DFT results

Task: estimate the r²SCAN+rVV10 on rescaled rev-vdW-DF2 geometries result for subsurface interstitial P in stepped Rh(211) (energetically most favourable site 2.15–4.3 Å into the slab, at 1.4 P atoms per square nanometre) (remark: the same calculation in rev-vdW-DF2 missed its lab check on pure metals; the slab may have a lower magnetic state; a host atom moved far off its site; metastable, as a structure with a displaced host atom lies lower).
Answer: E_abs = E(host + P) − E(host) − [E(PH3, gas) − 3/2 E(H2, gas)] 0.39 eV and relative energy (on-surface phosphorus taken as zero) 3.44 eV